Mo₄SSe₆Te (space group Pm), under uniaxial strain of +4.5% in the [010] direction, other dimensions fixed
functional: SevenNet-l3i5+D3(BJ) (machine-learned potential)
strain energy: 15.87 meV atom⁻¹
stress along the uniaxial loading direction (positive for tension): 5.387 GPa